| Compound | Case | Functional | Remark | O 1s binding energy shift in the initial-state approximation, relative to the O mean in the pristine film [eV] | Change in the atom's initial-state O 1s binding energy on introducing the defect [eV] |
|---|---|---|---|---|---|
| amorphous InGaZnO4 quenched at 270 K/ps | O atom (bonded to 1 In and 2 Ga; 2.48 Å from the defect) at interstitial H (charge -1; as a hydroxyl; nearest metals Ga at 2.5 Å, Ga at 2.6 Å, Zn at 2.6 Å, Ga at 2.8 Å and Zn at 2.9 Å) | r²SCAN | not checked against measurements; a learned potential made the glass; it may ionize in a larger cell; metals trap two of the electrons, and in HSE06 such forms are almost never as stable as charge +1; without the cell's charged background, about 0.2 eV higher per unit of positive charge; with the core hole its sign may differ | 0.28 | 0.21 |